DFT results

* bare TiN(100), reaction [C3H3N2]* + Ru(tmm)(CO)3 → [C3H3N2]Ru(tmm)(CO)2* + CO (Ru(tmm)(CO)3 = tricarbonyl(trimethylenemethane)ruthenium) at a full inhibitor layer of imidazole (bound by imidazole → C3H3N2* + ½ H2; 3.9 per nm²), less one molecule per cell,, 1.78 nm² cell: optB88-vdW//r2SCAN+rVV10 (remark: not checked against measurements; an unconfirmed saddle) transition-state energy (relative to the separated reactants) -0.13 eV, activation barrier (from the adsorbed state) 1.27 eV
* α-cristobalite SiO$_{2}$(101) surface with a single-silanol density of 4.9 nm⁻², reaction O-H* + HfCp(NMe2)3 → O-Hf(NMe2)3* + CpH (with further changes of bonds; HfCp(NMe2)3 = (cyclopentadienyl)tris(dimethylamido)hafnium), 1.63 nm² cell: r2SCAN+rVV10 Bader charge of the reacting O atom at the transition state -1.50 e, Bader charge of the reacting H atom at the transition state 0.44 e, Bader charge of the reacting Hf atom at the transition state 2.45 e
* clean (110) surface of tungsten, bis(acetylacetonato)dioxomolybdenum adsorbed on a full inhibitor layer of butanethiol (bound by BuSH → C4H9S* + ½ H2; 6.1 per nm²), less one molecule per cell,, 1.48 nm² cell, gas at 10 Pa: transition-state theory on r2SCAN+rVV10 (remark: not checked against measurements; the reference layer relaxed to a lower form; with estimated vibrations) log10 of the equilibrium fractional coverage by the intact molecule, ignoring reactions (250 °C) -6.6
* hydroxylated monoclinic HfO$_{2}$($\bar{1}$11) slab with a terminal OH density of 2.3 nm⁻² and a bridging OH density of 2.3 nm⁻², reaction O-H* + HfCl4 → O-HfCl3* + HCl at a full inhibitor layer of (dimethylamino)trimethylsilane (bound by SiMe3(NMe2) + H* → SiC3H9* + C2H7N; 3.1 per nm²), 1.31 nm² cell: optB88-vdW//r2SCAN+rVV10 (remark: not checked against measurements; a higher saddle may lie on the way; an unconfirmed saddle) transition-state energy (relative to the separated reactants) 2.59 eV, activation barrier (from the adsorbed state) 3.03 eV, shift of the transition-state energy by the inhibitor (inhibited less uninhibited surface, each at its best site) 4.76 eV
* clean (0001) surface of ruthenium, reaction [C5H6O2]H* + Ru(acac)2(CO)2 → [C5H6O2]Ru(acac)(CO)2* + Hacac (Ru(acac)2(CO)2 = bis(acetylacetonato)dicarbonylruthenium) at a full inhibitor layer of acetylacetone (enol) (bound by Hacac → C5H7O2* + ½ H2; 2.5 per nm²), 1.57 nm² cell, gas at 10 Pa: transition-state theory on rev-vdW-DF2//r2SCAN+rVV10 (remark: not checked against measurements; an unconfirmed saddle; with estimated vibrations) Arrhenius activation energy of the reaction from the adsorbed state (250 °C) 2.34 eV, log10 of the rate constant of the reaction from the adsorbed state in s⁻¹ (250 °C) -9.5, log10 of the reverse rate constant in s⁻¹ (250 °C) 6.3, log10 of the reaction probability per collision (250 °C) -22.6
* bare Cu(111), dicarbonyl(cyclopentadienyl)cobalt adsorbed, 0.88 nm² cell: transition-state theory on optB88-vdW//r2SCAN+rVV10 (remark: not checked against measurements; a structure isn't fully relaxed) Arrhenius activation energy of molecular desorption (250 °C) 0.89 eV, log10 of the rate constant of molecular desorption in s⁻¹ (150 °C) 7.1, log10 of the rate constant of molecular desorption in s⁻¹ (250 °C) 9.1, log10 of the rate constant of molecular desorption in s⁻¹ (350 °C) 10.5, log10 of the rate constant of molecular desorption in s⁻¹ (450 °C) 11.4